Calculated properties

* non-crystalline In–Ga–Zn oxide with [In]:[Ga]:[Zn] = 5:1:6, Ga atom (bonded to 4 O; 2.68 Å from the defect) at interstitial H (charge -1; as a hydroxyl; nearest metals Zn at 2.4 Å, Zn at 2.5 Å, Zn at 2.5 Å, Ga at 2.7 Å and In at 2.8 Å): DFT-r2SCAN (remark: not checked against measurements; a learned potential made the glass; it may ionize in a larger cell; metals trap two of the electrons, and in HSE06 such forms are almost never as stable as charge +1; includes a lasting rearrangement of the glass; without the cell's charged background, about 0.2 eV higher per unit of positive charge; with the core hole its sign may differ) initial-state Ga 1s binding-energy shift (relative to its element's mean in the defect-free film) 0.11 eV, initial-state Ga 1s binding-energy shift (relative to the same atom without the defect) 0.28 eV
* 2H-molybdenum diselenide, point defect Br(Se): DD-RSH-CAM (remark: a charge may not be stable; this method missed its lab check) lowest stable charge -1 e
* a-InGaZnO4 at a low density of 5.24 g/cm³, O atom (bonded to 1 In, 1 Ga and 2 Zn; 3.95 Å from the defect) at an O vacancy holding one H (charge -1; as H on metal; the missing O was bonded to 1 Ga and 2 Zn; nearest metals Zn at 1.3 Å, Zn at 1.6 Å, Ga at 1.7 Å, In at 3.1 Å and Zn at 3.5 Å): LAK on r2SCAN geometries (remark: such values missed their lab check; a learned potential made the glass; metals trap two of the electrons, and in HSE06 such forms are almost never as stable as charge +1) quadrupole coupling C_Q of ¹⁷O -3.58 MHz
* hydroxylated α-Al2O3(0001), with 15.3 bridging OH per nm², C atom (in C4H12NSi; bonded to 3 H and Si; one of 2 alike) of the adsorbed product of the step O-H* + SiMe2(NMe2)2 → O-SiMe2(NMe2)* + HNMe2, coverage 0.73 per nm²: r2SCAN ΔSCF on r2SCAN+rVV10 geometries (remark: not checked against measurements; the product may have lower forms) core-level C 1s binding-energy shift (relative to C bonded to 3 H and Si in gaseous SiMe2(NMe2)2) -0.92 eV, initial-state part of the C 1s shift (relative to C bonded to 3 H and Si in gaseous SiMe2(NMe2)2) -0.08 eV, final-state (screening) part of the C 1s shift (relative to C bonded to 3 H and Si in gaseous SiMe2(NMe2)2) -0.84 eV
* an isolated pair of neutral F and Al atoms, lowest electronic state found, relative to the separate atoms: scalar-relativistic MP2 (remark: not checked against measurements) interaction energy (1.4 Å apart) -5.808 eV
* the gas-phase reaction Ta(CF3)Cl4 → TaCl4 + CF3: ωB97M(2)//PBE0-D3(BJ) bond dissociation enthalpy at 298 K 208.0 kJ/mol
* the gas-phase reaction IrCp(C2H4)(CO) → IrCp(CO) + C2H4: PBE0-D3(BJ) (remark: not checked against measurements; a ground state's spin is unsure) bond dissociation enthalpy at 298 K 257.9 kJ/mol, reaction entropy at 298 K and 1 bar 181 J/(mol K)
* β-Si3N4(0001) with 6.0 OH and 6.0 NH per nm², reaction N-H* + Ru(EtCp)(NC4H4) → N-Ru(EtCp)* + pyrrole (Ru(EtCp)(NC4H4) = (ethylcyclopentadienyl)(pyrrolyl)ruthenium), 1.50 nm² cell, gas at 10 Pa: transition-state theory on HSE06-D3(BJ)//r2SCAN+rVV10 (remark: r2SCAN+rVV10 missed its lab check on sticking probabilities; a higher saddle may lie on the way; other bonds change too; the saddle may be that of another motion; the slab has a lower form; with estimated vibrations) log10 of the net rate per site in s⁻¹, ignoring competing reactions (150 °C) -8.7, log10 of the net rate per site in s⁻¹, ignoring competing reactions (250 °C) -6.3, log10 of the net rate per site in s⁻¹, ignoring competing reactions (350 °C) -4.7, log10 of the net rate per site in s⁻¹, ignoring competing reactions (450 °C) -3.8
* MoCl5* → MoCl4* + Cl* on Mo(110) already carrying 10.7 × 10¹⁴ NH/cm², supercell area of 1.12 nm²: optB88-vdW//rev-vdW-DF2 (remark: the same calculation in rev-vdW-DF2 missed its lab check on clean surfaces' barriers; the layer rearranges into a higher form than its reference, and a lower one may exist; an adsorbed state may be short-lived; the barrier may be too high, as the path starts above the reactants' lowest state) activation barrier from the adsorbed reactant 1.32 eV
* clean TiN(100) versus amorphous SiO2 with a surface OH density of 4.1 per nm², initial uptake of (2,4-dimethylpentadienyl)(ethylcyclopentadienyl)ruthenium after the inhibitor 3-hexyne (100 Pa; a full layer wherever it stays), precursor gas at 10 Pa: transition-state theory on r2SCAN+rVV10 (no better than guessing on published processes) (remark: this method missed its lab check on sticking probabilities; first steps on ideal surfaces, not a film's selectivity; one patch of a glass that a learned potential made; the slab has a lower form; this approach missed its lab check on selectivity; uptake on SiO2 is rough; uptake on TiN(100) is rough) log10 of the uptake rate on TiN(100) over that on SiO2 (250 °C) -38.5, log10 of the uptake rate on TiN(100) over that on SiO2 (350 °C) -33.3
* amorphous In-Zn oxide (In:Zn = 1:3), O atom (bonded to 1 In and 3 Zn; 3.20 Å from the defect) at interstitial H (charge -1; as H on metal; nearest metals Zn at 1.6 Å, Zn at 1.8 Å, In at 2.2 Å, Zn at 2.6 Å and Zn at 3.4 Å): LAK on r2SCAN geometries (remark: such values missed their lab check; a learned potential made the glass; usually not the lowest form at this charge; includes a lasting rearrangement of the glass; the sign means little, as η is near 1) quadrupole coupling C_Q of ¹⁷O 1.87 MHz
* diamond cubic Si (space group Fd-3m), Al on Si's site, charge -1, Td symmetry: PBEsol at r2SCAN's lattice mean distance from Al to 4 Si neighbours (for the defect's Al, 64-site cell, one k-point) 2.411 Å
* the gas-phase reaction InMe2Et → InMeEt + Me: a collision-limit estimate on PBE0-D3(BJ) (remark: not checked against measurements) log10 of an upper bound on the high-pressure rate constant in s⁻¹ (200 °C) -10.4, log10 of an upper bound on the high-pressure rate constant in s⁻¹ (300 °C) -5.4, log10 of an upper bound on the high-pressure rate constant in s⁻¹ (400 °C) -2.0
* hydroxylated monoclinic ZrO2(-111), with 4.5 bridging OH per nm², carrying the product of MoCl5 → MoCl4* + Cl*, reaction MoCl4* + H2 → MoHCl3* + HCl, 1.33 nm² cell, gas at 10 Pa: transition-state theory on rev-vdW-DF2//r2SCAN+rVV10 (remark: not checked against measurements; an unconfirmed saddle; the precursor's own reaction is doubtful; the reference surface relaxed to a lower form; with estimated vibrations) log10 of the net rate per site in s⁻¹, ignoring competing reactions (150 °C) -13.2, log10 of the net rate per site in s⁻¹, ignoring competing reactions (250 °C) -10.0, log10 of the net rate per site in s⁻¹, ignoring competing reactions (350 °C) -7.9, log10 of the net rate per site in s⁻¹, ignoring competing reactions (450 °C) -6.3
* a-SiO2 surface at a coverage of 4.1 F nm⁻², etch step (*O)SiF3 + CF4(g) → *OCF3 + SiF4(g) (CF4 breaking the last Si-O back bond; once the site has reacted with 1 HF), initial d(Si-F) = 1.56, 1.57, 1.57 Å and d(Si-O) = 1.61 Å at the reacting Si, 1.61 Å bond broken, cell area 1.45 nm²: rev-vdW-DF2//r2SCAN+rVV10 (remark: not checked against measurements; one patch of a glass that a learned potential made; one site of one small amorphous model; the surface is metastable, as it has a lower form) adsorption energy before reaction (negative if bound) -0.13 eV, reaction energy (from the separated reactants to the separated products) -0.02 eV, reaction energy (from the separated reactants to the adsorbed products, before desorption) -0.25 eV, desorption energy of the gaseous product 0.23 eV
* rutile titanium dioxide, point defect V(O), charge +1, spin 1/2, about Cs symmetry, nucleus: O with 3 Ti at 1.75 to 2.03 Å, 2.03 Å from the atom with the most spin: PBEsol on HSE06 geometries (remark: the defect's images may have set the spin's place; its structure isn't quite that of the measured centre) isotropic ¹⁷O hyperfine coupling a 4.03 MHz, axial ¹⁷O hyperfine coupling b (A∥ = a + 2b) -1.48 MHz, quadrupole coupling eQVzz/h of ¹⁷O 1.04 MHz, net spin on the atom (in its Voronoi cell) 0.011 electrons
* Cu(111) (clean surface), tetrakis(ethylmethylamido)hafnium adsorbed on a full inhibitor layer of acetic acid (bound by AcOH → C2H3O2* + ½ H2; 6.7 per nm²), surface cell area 1.48 nm²: rev-vdW-DF2//r2SCAN+rVV10 (remark: not checked against measurements) molecular adsorption energy (negative if bound) -0.50 eV
* Mo((CH3)3CN)2(N(CH3)2)2 adsorbed on Si-terminated tetragonal MoSi2(112) precovered with 15.7 Si per nm², supercell area of 1.65 nm²: rev-vdW-DF2 (remark: this method missed its lab check on clean surfaces; the surface itself rearranges; the layer rearranges into a lower form than its reference; the search may have missed a lower arrangement of the layer; the layer is metastable) adsorption energy (negative if bound) -2.78 eV
* anatase polymorph of TiO2 with 1 Zn and 1 W incorporated substitutionally at Ti sites for every 8 formula units, space group P-42m, lowest-energy configuration sampled, fully relaxed at zero pressure, a ≤ b in the parent anatase frame, single domain, strain held fixed, 0 K: r2SCAN+rVV10 with PBEsol's Born charges and ε∞ (remark: this method missed its lab check) permittivity between fields of ±1 MV/cm (along b) 49.0, polarization induced by 1 MV/cm (along b) 4.25 μC/cm², energy density stored at 1 MV/cm (along b) 2.11 J/cm³
* surface-hydroxylated m-HfO2(-111) (2.3 OH_t and 2.3 OH_br per nm²), O atom (in C9H17HfN2O3; bonded to H and O, and to Hf of the surface; donating an H bond to O) of the adsorbed product of the step O-Hf(C5H5)(NMe2)2* + O3 → O-Hf(C5H5)(NMe2)(NMeCH2-OOOH)* (earlier: HfCp(NMe2)3 binds at O-H and loses NMe2 as HNMe2), surface coverage 0.76 nm⁻²: r2SCAN ΔSCF on r2SCAN+rVV10 geometries (remark: its lab check passed, but had no case like this; the product may have lower forms) initial-state part of the O 1s shift (relative to the substrate's own line) 2.28 eV
* the gas-phase reaction Sn(NMe2)(OiPr)3 → Sn(NMe2)(OiPr)2 + OiPr: ωB97M-V//PBE0-D3(BJ) (remark: not checked against measurements; unsure, as CCSD(T) disagrees) bond dissociation enthalpy at 298 K 318.6 kJ/mol, Gibbs energy of reaction at 298 K and 1 bar 253 kJ/mol, Gibbs energy of reaction at 500 K and 1 bar 206 kJ/mol, Gibbs energy of reaction at 700 K and 1 bar 159 kJ/mol
* rhodium (space group Fm-3m), freestanding 0.76-nm-thick (100)-oriented thin film, 4-atomic-layer slab, ordered Cl adsorption on the top side at a coverage of 6.9 × 10¹⁴ atoms/cm²: PBEsol on rescaled r2SCAN geometries (remark: this method missed its lab check on elements' work functions) work function (mean of the top and bottom faces) 5.37 eV
* Zn-Zr co-doped wurtzite AlN with 4.17% Zn and 4.17% Zr on the cation sites, unstressed, one Al44Zn2Zr2N48 SQS, uniform polarity inversion across the flat-layer hexagonal state: HSE06 on r2SCAN+rVV10 geometries (remark: not checked against measurements) switching barrier 205.0 meV per formula unit
* Pt(111) (clean surface), reaction Hf(NMe2)4 → C8H23HfN4* + H* (by C-H scission; Hf(NMe2)4 = tetrakis(dimethylamido)hafnium) at a full inhibitor layer of bis(dimethylamino)dimethylsilane (bound by SiMe2(NMe2)2 → SiC6H17N2* + ½ H2; 1.2 per nm²), less one molecule per cell,, surface cell area 1.67 nm²: rev-vdW-DF2//r2SCAN+rVV10 (remark: not checked against measurements) transition-state energy (relative to the separated reactants) -1.67 eV, activation barrier (from the adsorbed state) 0.98 eV, shift of the transition-state energy by the inhibitor (inhibited less uninhibited surface, each at its best site) 1.10 eV, reaction energy (from the separated reactants to the adsorbed products) -2.72 eV
* the gas-phase dissociative electron attachment e⁻ + Co(acac)2 → Co(acac)⁻ + acac, acac: acetylacetonato: PBE0-D3(BJ)//ωB97X-D3(BJ) (remark: not checked against measurements) thermochemical threshold energy at 0 K 4.14 eV
* gas-phase reaction ReI6 → ReI5 + I: a collision-limit estimate on r2SCAN-D4//PBE0-D3(BJ) (remark: not checked against measurements; the functionals disagree widely; a species has a lower, rearranged form) log10 of an upper bound on the high-pressure rate constant in s⁻¹ (200 °C) 11.2, log10 of an upper bound on the high-pressure rate constant in s⁻¹ (300 °C) 12.2, log10 of an upper bound on the high-pressure rate constant in s⁻¹ (400 °C) 12.8
* the gas-phase dissociative ionization e⁻ + TiCl3(SMe) → TiCl2(SMe)⁺ (rearranged) + Cl + 2 e⁻: ωB97M-V//ωB97X-D3(BJ) (remark: not checked against measurements) thermochemical threshold energy at 0 K 12.14 eV
* amorphous As2Se3, reaction As-As + H2O → As-OH + H-As of one molecule with one As-As bond, at one 2.48 Å bond picked as typical, with the attacked As bonded to 2 Se and 1 As, and the leaving As to 2 Se and 1 As at angles of 87° and 88° to the bond: r2SCAN+rVV10 (remark: a learned potential made the glass) zero-point correction to the energy of the molecule beside the bond before it reacts (relative to the free gas and the empty glass) 0.07 eV, zero-point correction to the reaction energy (from the free gas and the empty glass) 0.00 eV
* F_O in amorphous In-Ga-Zn-O (In:Ga:Zn = 2:1:2), O site, defect-free cell: d(O–Zn) = 1.88 Å, d(O–Ga) = 2.07 Å, d(O–In) = 2.16, 2.34 Å: DFT-r2SCAN (remark: a learned potential made the glass; not checked against measurements; one site in one model) reaction energy of filling the O vacancy (negative if favourable) (from ½F2, charge 0 when empty and +1 when filled, Fermi level at the conduction band minimum) -5.14 eV, reaction energy of filling the O vacancy (negative if favourable) (from ½F2, charge +2 when empty and +1 when filled, Fermi level at the conduction band minimum) -4.27 eV
* Ru(0001) (clean surface), reaction Hf(NMe2)4 → C8H23HfN4* + H* (by C-H scission; Hf(NMe2)4 = tetrakis(dimethylamido)hafnium) at a full inhibitor layer of 3-hexyne (bound by hexyne → C6H9* + ½ H2; 3.2 per nm²), surface cell area 1.57 nm²: rev-vdW-DF2//r2SCAN+rVV10 (remark: not checked against measurements; a product has no bond to the surface, and might desorb) reaction energy (from the separated reactants to the adsorbed products) 0.53 eV
* the reaction CCCC* → 2 C2* on Si-terminated NbSi2(10-12): RPBE//rev-vdW-DF2 activation barrier from the adsorbed reactant 1.38 eV
* [Ce(OH)(H2O)7]²⁺ complex in water, dodecahedral, doublet: ωB97M-V/SMD//B3LYP-D4 with 12 explicit outer waters total intrinsic atomic orbital charge on the outer waters 0.37 e